## GdWN3 in P21/m
r²SCAN shifted to the HSE06 gap results
RI at 589 nm (vibration direction 48° from a): 2.66
refractive index along the b axis at 589 nm: 2.67
n (λ = 589 nm, E at 28° to c): 2.82

## Cu2MnGaSe4 in I-42m
r2SCAN results
net spin moment: 0.50 μB per atom

## rubidium sodium technetium chloride RbNaTcCl6 in P-31c
r²SCAN+rVV10 results
energy separation to the next valence band of the same spin: 0.00 eV

## Zr5Pd4Zn intermetallic in P4/mmm
r2SCAN results
ρλ product along the least favorable axis: 16.2 ×10⁻¹⁶ Ω m²

## SrCa2MgRh intermetallic in P4/mmm
r2SCAN results
average QTAIM atomic volume of Sr: 30.7 Å3
average QTAIM atomic volume of Ca: 19.1 Å3
average QTAIM atomic volume of Mg: 19.9 Å3
average QTAIM atomic volume of Rh: 67.4 Å3

## CrNpO4(OH)2 in P-1
r2SCAN results
modulus of the Cr atomic spin moment with SO coupling: 2.24 Bohr magnetons
modulus of the Np atomic spin moment with SO coupling: 0.31 Bohr magnetons
total spin magnetization with SOC: 2.95 μB per formula unit

## Sc2Rh3Zn2 intermetallic in C2/m
r2SCAN results
400–700 nm absorption cross section per volume of a sphere in water in the small-particle limit: 18 μm²/μm³
700–1350 nm absorption cross section per volume of a sphere in water in the small-particle limit: 5.3 μm²/μm³

## Ta2RhTe6 in C2/m
r²SCAN+rVV10 results
formation energy from the elements: -0.39 eV atom⁻¹